Computed values

MnNdPO (P4/nmm) was studied in DFT (r2SCAN), where its mass density equals 5.84 g/cm3 and its decomposition energy ΔE$_d$ (compound minus competing phases) equals -116 meV per atom.
PtEr$_2$ (Pnma) was studied in DFT (r2SCAN), where its mass density equals 12.24 g/cm3 and its DOS at the Fermi level equals 0.84 per eV per atom.
Al$_2$CaSi$_2$ (P-3m1) was studied in r²SCAN+rVV10, where its mass density equals 2.38 g/cm3, its decomposition energy ΔE$_d$ (compound minus competing phases) equals -64 meV per atom, its cohesion energy equals 4.22 eV/atom and its DOS at the Fermi level equals 0.10 per eV per atom.
Pd$_2$ScSi$_2$ (I4/mmm) was studied in DFT (r2SCAN), where its mass density equals 6.52 g/cm3, its decomposition energy ΔE$_d$ (compound minus competing phases) equals -4 meV per atom, its cohesion energy equals 5.15 eV/atom and its DOS at the Fermi level equals 0.52 per eV per atom.
Rb2BeGeO4 (I-4) was studied in DFT (r2SCAN), where its mass density equals 4.60 g/cm3, its decomposition energy ΔE$_d$ (compound minus competing phases) equals 26 meV per atom and its cohesion energy equals 4.71 eV/atom.
Pt$_6$LaB$_2$ (R-3m) was studied in DFT (r2SCAN), where its mass density equals 15.59 g/cm3, its decomposition energy ΔE$_d$ (compound minus competing phases) equals 35 meV per atom, its cohesion energy equals 6.31 eV/atom and its DOS at the Fermi level equals 0.36 per eV per atom.
Within r²SCAN+U, CrMnK$_3$O$_8$ (R3m) is found to have a mass density of 2.89 g/cm3 and a decomposition energy ΔE$_d$ (compound minus competing phases) of 44 meV per atom.
CuZrGe$_2$ (P4/nmm) was studied in DFT (r2SCAN), where its mass density equals 7.55 g/cm3, its cohesion energy equals 4.84 eV/atom and its DOS at the Fermi level equals 0.402 per eV per atom.
Within DFT (r2SCAN), ZnKP (P2$_1$3) is found to have a mass density of 3.14 g/cm3, a decomposition energy ΔE$_d$ (compound minus competing phases) of 106 meV per atom and a cohesion energy of 2.39 eV/atom.
Within DFT (r2SCAN), ZrPtGe (Pnma) is found to have a mass density of 11.60 g/cm3, a decomposition energy ΔE$_d$ (compound minus competing phases) of 58 meV per atom, a cohesion energy of 6.15 eV/atom and a DOS at the Fermi level of 0.07 per eV per atom.
Within r²SCAN+D4, thorium nitride iodide (R-3m) is found to have a mass density of 7.77 g/cm3 and a decomposition energy ΔE$_d$ (compound minus competing phases) of 97 meV per atom.
PdRb$_2$H$_6$ (Fm-3m) was studied in DFT (r2SCAN), where its mass density equals 3.04 g/cm3, its decomposition energy ΔE$_d$ (compound minus competing phases) equals -18 meV per atom and its cohesion energy equals 2.46 eV/atom.
Cd$_4$P$_2$Cl$_3$ (Pa-3) was studied in r²SCAN+rVV10, where its mass density equals 4.61 g/cm3, its decomposition energy ΔE$_d$ (compound minus competing phases) equals 0 meV per atom and its cohesion energy equals 2.62 eV/atom.
MgCaNa$_2$ (P4mm) was studied in DFT (r2SCAN), where its mass density equals 1.33 g/cm3, its decomposition energy ΔE$_d$ (compound minus competing phases) equals 38 meV per atom, its cohesion energy equals 1.50 eV/atom and its DOS at the Fermi level equals 0.61 per eV per atom.
IrTe2 (P-3m1) was studied in DFT (r2SCAN), where its mass density equals 9.88 g/cm3, its decomposition energy ΔE$_d$ (compound minus competing phases) equals 37 meV per atom, its cohesion energy equals 4.20 eV/atom and its DOS at the Fermi level equals 0.60 per eV per atom. Measurements on it find a density of 10.3 g/cm³ (X-ray density).
Gd2CuO4 (I4/mmm) was studied in DFT (r2SCAN), where its mass density equals 8.22 g/cm3, its decomposition energy ΔE$_d$ (compound minus competing phases) equals 0 meV per atom and its cohesion energy equals 6.20 eV/atom.
Within r²SCAN+rVV10, Pd$_2$Rb (Fd-3m) is found to have a mass density of 7.97 g/cm3, a cohesion energy of 3.17 eV/atom and a DOS at the Fermi level of 0.637 per eV per atom.
Ta$_6$AsSe (P2$_1$/m) was studied in DFT (r2SCAN), where its mass density equals 14.17 g/cm3, its decomposition energy ΔE$_d$ (compound minus competing phases) equals 63 meV per atom, its cohesion energy equals 6.98 eV/atom and its DOS at the Fermi level equals 0.42 per eV per atom.
Er$_2$TeS$_2$ (Immm) was studied in r²SCAN+rVV10, where its mass density equals 6.07 g/cm3 and its decomposition energy ΔE$_d$ (compound minus competing phases) equals 6 meV per atom.
CuCs$_2$HS$_2$ (C2/m) was studied in r²SCAN+rVV10, where its mass density equals 3.51 g/cm3 and its cohesion energy equals 3.27 eV/atom.
Sn$_8$Nb$_3$ (C2/c) (nonmagnetic calculation) was studied in r²SCAN+rVV10, where its mass density equals 7.92 g/cm3, its cohesion energy equals 4.44 eV/atom and its DOS at the Fermi level equals 0.507 per eV per atom.
Within DFT (r2SCAN), Pt6In2Sn2B (R-3m) is found to have a mass density of 13.46 g/cm3, a decomposition energy ΔE$_d$ (compound minus competing phases) of 114 meV per atom, a cohesion energy of 5.12 eV/atom and a DOS at the Fermi level of 0.33 per eV per atom.
Within rev-vdW-DF2, K2Tl2OBr2 (I4/mmm) is found to have a mass density of 4.82 g/cm3 and a decomposition energy ΔE$_d$ (compound minus competing phases) of 160 meV per atom.
Within r²SCAN+rVV10, La$_2$Sb (I4/mmm) is found to have a mass density of 6.81 g/cm3, a decomposition energy ΔE$_d$ (compound minus competing phases) of -36 meV per atom, a cohesion energy of 4.84 eV/atom and a DOS at the Fermi level of 0.91 per eV per atom. In the lab, La2Sb (I4/mmm) shows a density of 6.87 g/cm³ (298 K, X-ray density).
Within DFT (r2SCAN), BiPd$_2$Dy$_5$ (I4/mcm) is found to have a mass density of 9.90 g/cm3, a decomposition energy ΔE$_d$ (compound minus competing phases) of 1 meV per atom and a DOS at the Fermi level of 0.72 per eV per atom.
sodium metaborate (I-42d) was studied in DFT (r2SCAN), where its mass density equals 3.24 g/cm3, its decomposition energy ΔE$_d$ (compound minus competing phases) equals 75 meV per atom and its cohesion energy equals 5.60 eV/atom. Experimentally, NaBO2 (hexagonal, R-3c) has a density of 2.46 g/cm³ (293 K).
Within DFT (r2SCAN), PdLiH (P4/mmm) is found to have a mass density of 6.27 g/cm3, a cohesion energy of 3.07 eV/atom and a DOS at the Fermi level of 0.14 per eV per atom.
Ca$_{11}$Te$_9$Br$_4$ (C2/m) was studied in r²SCAN+rVV10, where its mass density equals 3.96 g/cm3, its decomposition energy ΔE$_d$ (compound minus competing phases) equals 28 meV per atom and its cohesion energy equals 4.18 eV/atom.
Within DFT (PBEsol), Ca2NdMg4Ge4 (Immm) is found to have a mass density of 4.22 g/cm3 and a DOS at the Fermi level of 0.29 per eV per atom.
Al$_4$ThC$_4$ (I4/m) was studied in r²SCAN+rVV10, where its mass density equals 5.75 g/cm3, its decomposition energy ΔE$_d$ (compound minus competing phases) equals -32 meV per atom and its cohesion energy equals 6.14 eV/atom.
ZrYSb (I4/mmm) was studied in DFT (r2SCAN), where its mass density equals 6.57 g/cm3, its decomposition energy ΔE$_d$ (compound minus competing phases) equals 15 meV per atom, its cohesion energy equals 5.06 eV/atom and its DOS at the Fermi level equals 0.92 per eV per atom.
Ir$_2$CdSe$_4$ (Fd-3m) was studied in DFT (r2SCAN), where its mass density equals 8.76 g/cm3, its decomposition energy ΔE$_d$ (compound minus competing phases) equals 9 meV per atom and its cohesion energy equals 4.10 eV/atom.